Calculated properties

Task: estimate the DFT (PBEsol) result for MgZn3STe2Se (Pmm2, No. 25).
Answer: mh* (harmonic average over directions) 0.274 m_0, Voigt–Reuss–Hill shear modulus 21.94 GPa, Hill-averaged Young's modulus 57.93 GPa, ω_max(Γ) of the simulation cell 292.5 cm⁻¹, formation energy referenced to the Pmm2 phases of MgZn3SSe3 and MgZn3STe3 6.794 meV/atom and Hill-averaged Poisson ratio 0.320

Q: What does HSE06 hybrid DFT give for SrCaW2O8 (I-4, No. 82)?
A: The theoretical Eg (direct) is 5.861 eV and the mh* (harmonic average over directions) is 2.271 m_0.